{"compound": "Mn-doped 2H-MoSe₂ (P63/mmc) with 4.17% of Mo sites substituted (6.7×10²⁰ cm⁻³)", "system": "bulk layered material, dopants in the neutral charge state, periodically repeated, pristine-host r2SCAN+rVV10 cell, C2v (mm2) point symmetry at the dopant site, without SOC", "method": "TASK on r2SCAN+rVV10 geometries", "remark": "not checked against measurements; another form is close in energy, and other methods may prefer it", "E_c(0.25 of K→H) − E_CBM in the undoped host [eV]": 0.033, "doping-induced change in the energy of the electron valley at 0.25 along the K→H line above the conduction band edge [eV]": 0.032, "depth of the valence valley at K below the valence band edge in the undoped host [eV]": 0.329}
{"compound": "GaN", "system": "pair made of a Li interstitial and a Fe-on-Ga substitution (Liᵢ–Fe_Ga), charge 0, Cs symmetry, local vibrational mode: the highest of 6", "method": "HSE06 at r2SCAN's lattice", "wave number within the harmonic approximation [cm-1]": 779}
{"compound": "a-HfO₂ functionalized with OH at 6.7 groups/nm²", "system": "surface O atom (bonded to 2 Hf, and to Al of the adsorbate; 1.4 Å below the adsorbate-free surface's top heavy atom) beside the adsorbed product of the step O-AlMe2* + H2O → O-AlMe(OH)* + CH4 (earlier: AlMe3 monomer binds at O-H and loses Me as CH4), at a coverage of 0.84/nm²", "method": "r2SCAN+rVV10", "remark": "one small patch, and a learned potential made the glass; the product may have lower forms", "min. O-Hf bond distance [Å]": 2.06, "largest bonded O–Hf distance [Å]": 2.20, "length of the O-Al bond to the adsorbed species [Å]": 1.79}
{"compound": "H₃O⁺-assisted hydrolysis of Al(OH)₂(H₂O)–SbH₂ (a cluster mimicking AlSb) at the Al–Sb bond in water", "system": "3 additional explicit water molecules, 1 M etchant, hydrolysis", "method": "r2SCAN-D4/SMD//B3LYP-D4", "remark": "this method missed its lab check; includes the metal's uptake of water; the metal may hold too few waters", "Gibbs energy of the first transition state relative to the separated reactants, Al-Sb breaks, 25 °C [kJ/mol]": 15.3, "G(INT) − G(separated reactants), bond broken, no new non-aqua group on the metal, 25 °C [kJ/mol]": -26.1, "relative Gibbs energy of TS2 (hydrogen transfer, 25 °C, separated reactants as zero) [kJ/mol]": -28.1, "ΔG_PC relative to isolated reactants (T = 25 °C) [kJ/mol]": -84.7}
{"compound": "interface model 2 of SiO₂ on Si(001)", "system": "Si dangling bond (backed by three Si, a centre of the Pb family) with added H near the interface, distance from interface 2 into the Si: 1.3 Å", "method": "DFT-HSE06", "remark": "one site in one model; a lower structure may be missing; this method missed its lab check", "binding energy (positive = bound) relative to interstitial H located 7.0 Å into the Si, with the Fermi level at the Si valence band maximum [eV]": 1.97, "binding energy relative to interstitial H at a depth of 7.0 Å in the Si (positive if bound) with the Fermi level at Si midgap [eV]": 2.53, "binding energy E_b vs. H_i located 7.0 Å into the Si (E_F at the Si CBM, positive = bound) [eV]": 1.97}
{"compound": "parallel bilayer WSi₂N₄, AbBcBbA BcCaCcB → AbBcBbA CaAbAaC sliding", "system": "strain: +2% biaxial, stacking order: bottom → top, anions: uppercase", "method": "DFT (LDA)", "remark": "not checked against measurements", "in-plane lattice parameter a constrained to the monolayer value with the stated strain applied [Å]": 2.943, "change in the electrostatic potential rise from the vacuum below to the vacuum above [mV]": -365.2, "switchable 2D polarisation (half the magnitude of the change in vertical dipole per unit area) [pC/m]": 1.617, "barrier height along the sliding path [meV per unit cell]": 12.42, "interlayer slip barrier per unit interface area [meV/Å²]": 1.656, "peak shear stress between the layers [MPa]": 490}
{"compound": "[Ti(C₂O₄)₂(OH)(H₂O)]- in aqueous media", "system": "octahedral, singlet, ligand bound by 4 carboxyl O; ligand, in any protonation state: oxalate", "method": "B3LYP-D4/C-PCM with 12 explicit outer waters", "mean length of the Ti–O bonds to the ligand's carboxyl donors [Å]": 2.022, "mean Ti–OH bond distance [Å]": 1.758, "mean Ti–O(H2O) bond length [Å]": 2.005, "number of hydrogen bonds accepted from the solute by outer-shell water molecules": 3, "number of hydrogen bonds accepted from outer-sphere water molecules": 7}
{"compound": "Si vacancy defect near the (001) Si/Si₂N₂O interface", "system": "0.9 Å into the Si from interface 1, at a site bonded to 2 N + 2 Si, Fermi level at the VBM of Si, against Si", "method": "DFT-r2SCAN", "remark": "one site in one model; not converged with the cell's size; not checked against measurements", "defect formation energy E_f for q = -3 [eV]": 7.05}
{"compound": "TiSi₂", "space_group": "Cmcm", "system": "C49 phase (a < c < b setting), uniaxial tensile stress along [100], all other stress components relaxed", "method": "DFT-PBEsol", "remark": "not checked against measurements; in r2SCAN an instability sets in before the peak", "engineering strain corresponding to the ideal tensile strength [%]": 17.5}
{"compound": "adsorbate-free Mo(110)", "system": "band of the antisymmetric N-C stretch of CH3 bonded to N (mixed with the rock of CH3 bonded to N; one mode per cell) at the reacting site before the step NMe2* → NMe* + CH3* (earlier: NMe2 is adsorbed alone), cell area 1.1 nm²", "method": "DFT-PBEsol", "mean bond distance of the stretching bonds [Å]": 1.464}
{"compound": "bare Ge(100), with buckled dimers (p(2×2))", "system": "Pt atom (bonded to 4 C, and to 2 Ge of the surface) of intact adsorbed Pt(MeCp)Me3, coverage 0.78 per nm²", "method": "r2SCAN ΔSCF on r2SCAN+rVV10 geometries", "remark": "not checked against measurements; partly dissociated, with a bond stretched by over 18%; at best metastable, as a reacted form is lower; less sure for a transition metal in a compound", "core-level Pt 4f7/2 binding-energy shift (relative to Pt bonded to 8 C in gaseous Pt(MeCp)Me3) [eV]": -1.27, "initial-state part of the Pt 4f7/2 shift (relative to Pt bonded to 8 C in gaseous Pt(MeCp)Me3) [eV]": 0.82, "final-state (screening) part of the Pt 4f7/2 shift (relative to Pt bonded to 8 C in gaseous Pt(MeCp)Me3) [eV]": -2.09}
{"compound": "Ti", "space_group": "P63/mmc", "system": "Ru on Ti's site at the top of the slip by 1/3[-12-10] on (10-10)", "method": "DFT-r2SCAN", "remark": "this method probably overstates the magnetism", "nearest-neighbour distance of Ru at the site closest to the fault plane [Å]": 2.409, "Ru nearest-neighbour distance far from the fault plane [Å]": 2.513}
{"compound": "non-crystalline Ga-Zn oxide of metal composition Ga:Zn = 1:1", "system": "O atom (bonded to 1 Ga and 2 Zn at 1.84 to 1.99 Å), no defects, quench #7", "method": "LAK on r2SCAN geometries", "remark": "such values missed their lab check; a learned potential made the glass", "¹⁷O NMR quadrupolar coupling parameter C_Q [MHz]": 4.20}
{"compound": "gaseous Zn(hmds)2", "system": "from the crystal with space group P21/c, 4 formula units per primitive cell", "method": "rev-vdW-DF2", "lowest harmonic vibrational wavenumber [cm-1]": 8}
{"compound": "amorphous indium gallium zinc oxide with an atomic ratio of In:Ga:Zn = 2:3:1", "system": "O atom (bonded to 1 In and 2 Ga; 3.23 Å from the defect) at an O vacancy holding two H (charge +2; as one H on metal and a hydroxyl; the missing O was bonded to 2 In and 2 Ga; nearest metals Ga at 1.9 Å, Ga at 2.4 Å, In at 2.5 Å, In at 3.0 Å and In at 3.4 Å)", "method": "DFT-r2SCAN", "remark": "not checked against measurements; a learned potential made the glass; without the cell's charged background, about 0.2 eV higher per unit of positive charge; with the core hole its sign may differ", "initial-state contribution to the O 1s binding energy shift from the average over O atoms in the defect-free film [eV]": 0.20, "O 1s binding energy shift in the initial-state approximation, relative to the same atom without the defect [eV]": 0.02}
{"compound": "MoF₆ adsorption on clean P6_3mc ZnO(101̄0)", "system": "coverage 0.75 per nm², reacted: split into MoOF5 (with O from the surface, on Zn) and F (on Zn), 1 Mo-F bond opened", "method": "ωB97M-V//r2SCAN+rVV10", "remark": "not checked against measurements; other products may be lower", "reaction energy for chemisorption from the gas, with reaction at the surface (negative = exothermic) [eV]": -3.30}